Calculated properties

We ran LDA+U+SOC on the PuCl3(0001) surface (space group P63/m, hexagonal) (6.2 Å film) (remark: doubtful: it includes the strain energy of another functional's geometry) and found that its γ_surf is 0.73 J/m^2.

When the BaPd2Al(100) surface (space group Pmmn, orthorhombic) (8.6 Å film) is calculated with LDA (remark: doubtful: it includes the strain energy of another functional's geometry), the γ_surf is 1.09 J/m^2.

When the GaBNP(11-20) surface (space group P3m1, trigonal) (4.8 Å film) is calculated with PBEsol, the γ_surf is 1.24 J/m^2.

We ran PET-OMat-S (machine-learned potential) on the (110) surface of TiPt2Al (space group P4/mmm) (8.0 Å film) and found that its γ_surf is 1.67 J/m^2.

When the MgCo4Ge6(001) surface (space group I-42m, tetragonal) (8.6 Å film) is calculated with vdW-DF3-opt2 (remark: doubtful: it includes the strain energy of another functional's geometry), the γ_surf is 1.58 J/m^2.

We ran rev-vdW-DF2 on the MgHfZn(100) surface (space group P4/nmm, tetragonal) (8.0 Å film) (remark: doubtful: it includes the strain energy of another functional's geometry) and found that its γ_surf is 1.45 J/m^2.

We ran HISS+SOC on the (11-20) surface of HgP2 (space group Cm) (8.3 Å film) (remark: doubtful: it includes the strain energy of another functional's geometry) and found that its γ_surf is 0.58 J/m^2.

We ran PET-OMat-S (machine-learned potential) on the SrAuCuGe2(100) surface (space group I-4m2, tetragonal) (10.9 Å film) and found that its γ_surf is 0.76 J/m^2.

When the FeSeO4(100) surface (space group Pmn21, orthorhombic) (11.9 Å film) is calculated with SevenNet-l3i5 (machine-learned potential) (remark: not the ground state), the γ_surf is 0.33 J/m^2.

When the (100) surface of Pt4Cu3 (space group I4/mmm) (5.4 Å film) is calculated with HSE06 (remark: doubtful: it includes the strain energy of another functional's geometry), the γ_surf is 1.72 J/m^2.

When the AgH3NBr(010) surface (space group P21/m, monoclinic) (8.9 Å film) is calculated with rev-vdW-DF2 (remark: doubtful: it includes the strain energy of another functional's geometry), the γ_surf is 0.18 J/m^2.

We ran r2SCAN+D3(BJ)-ATM on the (10-10) surface of Mg3RhCu2 (space group P-3m1) (7.6 Å film) and found that its γ_surf is 1.47 J/m^2.

When the Hf2NbCN2(100) surface (space group I4mm, tetragonal) (9.5 Å film) is calculated with r2SCAN, the γ_surf is 3.02 J/m^2.

We ran HSE06 on the orthorhombic antiperovskite Sr3SiO(001) surface (10.6 Å film) and found that its γ_surf is 0.60 J/m^2.

Experimentally, Cu0.4Au0.6 (alloy) has a mean surface energy of 0.91 J/m² (1123 K). We ran PBEsol on the (110) surface of Au3Cu2 (space group I4/mmm) (8.0 Å film) and found that its γ_surf is 1.39 J/m^2.

We ran r2SCAN on the Ir2ZnGa(110) surface (space group P4/mmm, tetragonal) (8.5 Å film) and found that its γ_surf is 1.99 J/m^2.

We ran HSE06 on the IrF3(11-20) surface (space group R-3c, rhombohedral) (12.4 Å film) and found that its γ_surf is 1.30 J/m^2.

When the ordered BaS0.25Se0.75(11-20) surface (space group R-3m, rhombohedral) (6.9 Å film) is calculated with r2SCAN, the γ_surf is 0.74 J/m^2.

When the (100) surface of Y8ZnAl2 (space group C2/m) (8.8 Å film) is calculated with MS-PBEl (remark: doubtful: it includes the strain energy of another functional's geometry), the γ_surf is 1.21 J/m^2.

When the (001) surface of La4Y4Sc (space group I4/mmm) (5.1 Å film) is calculated with r2SCAN+SOC (remark: doubtful: it includes the strain energy of another functional's geometry), the γ_surf is 0.84 J/m^2.

When the tetragonal NaBH4(110) surface (space group P42/nmc, tetragonal) (9.0 Å film) is calculated with BEEF-vdW, the γ_surf is 0.14 J/m^2.

We ran LDA on the (11-20) surface of CaMg5P4 (space group P-3m1) (8.4 Å film) (remark: doubtful: it includes the strain energy of another functional's geometry) and found that its γ_surf is 1.02 J/m^2.

When the V5WRu4(110) surface (space group P4/mmm, tetragonal) (6.3 Å film) is calculated with PBEsol, the γ_surf is 2.87 J/m^2.

When the InAl3BAs5(11-20) surface (space group R3m, rhombohedral) (7.9 Å film) is calculated with PBEsol, the γ_surf is 0.54 J/m^2.

We ran HSE06 on the (10-10) surface of Ti5Co (space group P63/mmc) (9.4 Å film) (remark: doubtful: it includes the strain energy of another functional's geometry) and found that its γ_surf is 1.78 J/m^2.

When the (100) surface of Au2In (space group Cmc21) (6.6 Å film) is calculated with PBEsol (remark: doubtful: the cells may differ in a second way, such as a distortion that only some of them made, so their differences needn't come from the stated change), the γ_surf is 0.97 J/m^2.

When the MoPt4(100) surface (space group I4/m, tetragonal) (9.3 Å film) is calculated with MEAM (force field), the γ_surf is 2.64 J/m^2.

We ran HSE06 on the NaNiO2(100) surface (space group Pmmn, orthorhombic) (4.2 Å film) (remark: doubtful: it includes the strain energy of another functional's geometry) and found that its γ_surf is 1.21 J/m^2.

When the Pr2NBi(100) surface (space group P4/nmm, tetragonal) (4.6 Å film) is calculated with r2SCAN, the γ_surf is 0.64 J/m^2.

We ran vdW-DF2 on the (10-10) surface of Y3AsS2 (space group P-3m1) (10.2 Å film) (remark: doubtful: it includes the strain energy of another functional's geometry) and found that its γ_surf is 1.10 J/m^2.

When the Ba5Ga2Bi5(110) surface (space group C2/m, monoclinic) (9.0 Å film) is calculated with r2SCAN, the γ_surf is 0.51 J/m^2.

We ran HSE06 on the TlHF2(100) surface (space group I4/mcm, tetragonal) (5.9 Å film) and found that its γ_surf is 0.11 J/m^2.